Computed values

According to r2SCAN, Nb2Pt9Ag [P4/mmm] has a real relative permittivity (n² − k²) at 633 nm of 5.0 and an imaginary dielectric function ε_2(633 nm) of 38.
At the r2SCAN level, Ta2Zn3Al3 [Pmmm] shows a real relative permittivity (n² − k²) at 633 nm of 4.9 and an imaginary dielectric function ε_2(633 nm) of 16.
According to r2SCAN, TaNiRuIr [Pmmm] has a real relative permittivity (n² − k²) at 633 nm of 15 and an imaginary dielectric function ε_2(633 nm) of 37.
At the r2SCAN level, Ni2TiGa [P63/mmc] shows a real relative permittivity (n² − k²) at 633 nm of 3.9 and an imaginary dielectric function ε_2(633 nm) of 21.
At the r2SCAN level, MgAu2In [Pmmn] shows a real relative permittivity (n² − k²) at 633 nm of -26 and an imaginary dielectric function ε_2(633 nm) of 25.
At the r2SCAN level, Y6Ag5Sn [Immm] shows a real relative permittivity (n² − k²) at 633 nm of -1.4 and an imaginary dielectric function ε_2(633 nm) of 11.
At the r2SCAN level, Ca2Zn7Ga [P-4m2] shows a real relative permittivity (n² − k²) at 633 nm of -14 and an imaginary dielectric function ε_2(633 nm) of 16.
According to r2SCAN, La5B2O2N4 [C2/m] has a real relative permittivity (n² − k²) at 633 nm of 1.3 and an imaginary dielectric function ε_2(633 nm) of 2.6.
According to r2SCAN, TiNbCP [P-3m1] has a real relative permittivity (n² − k²) at 633 nm of 1.9 and an imaginary dielectric function ε_2(633 nm) of 20.
According to r2SCAN, Rh5Sn [C2/m] has a real relative permittivity (n² − k²) at 633 nm of -20 and an imaginary dielectric function ε_2(633 nm) of 28.
According to r2SCAN, MgPt2Cu [P4/mmm] has a real relative permittivity (n² − k²) at 633 nm of -6.2 and an imaginary dielectric function ε_2(633 nm) of 19.
According to r2SCAN, Sc2Au4Al3 [Cmce] has a real relative permittivity (n² − k²) at 633 nm of -3.6 and an imaginary dielectric function ε_2(633 nm) of 15.